DFT results

Sc4SiGeO10 in I-4m2
functional: mBJ
directionally averaged hole effective mass (harmonic mean): 2.411 m_0

Mg3CuAl3Ge2 in P-62m, (10-10) surface plane, 11.6 Å thick
functional: GGA-PBEsol
γ_surf: 0.89 J/m²

Zr3Pd4As4 in I-42m
functional: HSE
atomic volume: 20.1 Å³ per atom

Hg2Zn5Te7 in I-4m2, Cd-on-Zn substitution (CdZn) (site 1 of 3), 1/10 substitution
functional: GGA-PBEsol
theoretical maximum gap around the Fermi energy: 0.345 eV
theoretical highest occupied to lowest unoccupied eigenvalue gap: 0.345 eV

CaBSi in P-6m2, C-on-B substitution (CB), 12.5% C substitution
functional: HSE
electronic DOS in a window of about ±0.4 eV centered on the Fermi energy: 0.271 states/eV per atom

Ta4Ru3Al in P4/mmm
functional: r²SCAN
formation energy per atom: -0.29 eV per atom

Hf2Zr2Se4Te3S in Cm
functional: r2SCAN+D3(BJ)
mass per unit volume: 6.463 g/cm³
average nearest-neighbor distance ⟨d_NN⟩: 2.693 Å
unit cell dimension a: 26.63 Å
length of lattice vector b: 3.824 Å
c-axis lattice parameter: 6.609 Å
interaxial angle β in the conventional cell: 104.1 °

Ag2CuAl in P2/m
functional: r²SCAN
electronic DOS in a window of about ±0.4 eV centered on the Fermi energy: 0.270 states/eV per atom

Fe2Si in P-62m
functional: r²SCAN
atomic volume: 11.5 Å³ per atom

Hf2SnSe6 in P-31m, isolated sheet, 4L
functional: HSE06+D3
EA: 5.58 eV

CoInSn in P4/mbm
functional: GGA-PBEsol
atomic volume: 17.9 Å³ per atom

Nb3ReSe8 in Cm, sheet, 2 layers
functional: HSE06+D3(BJ)
net magnetic moment μ: 0.17 μ_B/atom

MnPt5Ni6 in Cmmm, (010) surface plane, 11.2 Å thick
functional: PET-OMat-S (machine-learned potential)
γ_surf: 2.02 J/m²

Cs3RbCu2As2 in Pm
functional: GGA-PBEsol
theoretical maximum gap around the Fermi energy: 0.818 eV
theoretical highest occupied to lowest unoccupied eigenvalue gap: 0.818 eV

Tl2Cu2SnSe4 in Fmm2, (110) surface plane, 16.0 Å thick
functional: HISS
remark: doubtful: the cells may differ in a second way, such as a distortion that only some of them made, so their differences needn't come from the stated change
EA: 4.48 eV

CaPd2Sn in P63/mmc
functional: rev-vdW-DF2
electronic DOS in a window of about ±0.4 eV centered on the Fermi energy: 0.508 states/eV per atom